Computed values

r2SCAN+rVV10 gives PbSbO2I (space group P21/m) a volume of 23.9 Å³ per atom.
Stillinger-Weber (force field) predicts that Cd6S5Se (space group R3m) has a volume of 25.3 Å³ per atom.
optB88-vdW gives RbCdIrBr4Cl2 (space group C2) (+1.2% biaxial strain in the (100) plane) a volume of 32.9 Å³ per atom.
LDA gives Zn2Si2P3As (space group C2) a volume of 19.0 Å³ per atom.
AM05 predicts that Mg3ZnO4 (space group P-6m2) has a volume of 11.4 Å³ per atom.
vdW-DF2 predicts that MgZnCdSSe2 (space group Cc) has a volume of 27.3 Å³ per atom.
rVV10 gives ReNCl4 (space group I4) (P = 6 GPa) a volume of 19.1 Å³ per atom.
r2SCAN predicts that In4N2PAs (space group Pmm2) has a volume of 20.8 Å³ per atom.